Calculated properties

GAM gives tetragonal ZnPt$_{5}$Ta$_{4}$ [P4/mmm] a density of states within about 0.2 eV of the Fermi level of 0.523 states/eV per atom.
HSE06 gives hexagonal RuTiSi [P$\bar{6}$2m] a calculated band gap of 0.00 eV.
HSE06 gives Sr substituting for K in cubic RuYKH$_{6}$ [F$\bar{4}$3m] (1 of 8 replaced) a calculated widest gap near the Fermi level of 3.533 eV and a calculated gap between filled and empty levels of 0.000 eV.
r2SCAN gives Cd substituting for Ga (site 1 of 3) in Ca2Au3InGa4 [P-4m2] (5% Cd) a lattice constant a of 4.274 Å, a lattice constant c of 11.43 Å, a mean distance from the doped site to its 4 nearest neighbours of 2.762 Å and a change in volume per atom of 0.862 %.
optB88-vdW gives the (100) surface of BaMg2AgGa [I4mm] (9.3 Å film) a density of states within about 0.2 eV of the Fermi level of 0.779 states/eV per atom.
PBEsol gives Ti substituting for Nb (site 1 of 3) in Nb5WC2N4 [Imm2] (1 in 10) a substitution energy of -0.28 eV.
r2SCAN gives trigonal Al$_{2}$B$_{2}$P$_{3}$As (11$\bar{2}$0) [P3m1] (3.5 Å thick film) an electron affinity of 4.12 eV.
SOGGA predicts that Cr substituting for Fe in hexagonal Fe$_{3}$ZrB$_{2}$ [P6/mmm] (1 of 18 replaced) has a density of states within about 0.4 eV of the Fermi level of 0.775 states/eV per atom, a spin polarisation near the Fermi level of -37.73 %, a net spin moment of the cell of 19.55 μB and a largest spin moment on one atom of 1.282 μB.
HSE06 predicts that hexagonal Hf$_{4}$C$_{2}$AsS (11$\bar{2}$0) [P$\bar{6}$m2] (5.0 Å thick film) has a work function of 3.55 eV.
r2SCAN predicts that Pd substituting for Pt (4-fold site) in orthorhombic Pt$_{3}$TiCa$_{2}$Si$_{4}$ [C222] (1 of 9 replaced) has a lattice constant a of 5.821 Å, a lattice constant b of 5.825 Å, a lattice constant c of 10.50 Å, a mean distance from the doped site to its 4 nearest neighbours of 2.562 Å and a change in volume per atom of 0.287 %.
r2SCAN gives a neutral Hf-on-Te antisite (next to 1 Hf and 2 Zr) in a sheet of ordered Hf$_{0.5}$Zr$_{0.5}$STe (relative to the pure elements, supercell of 36 atoms) a formation energy of 4.45 eV.
B3LYP predicts that Ba3AsPO2Se6 [P3m1] has a calculated band gap of 2.03 eV.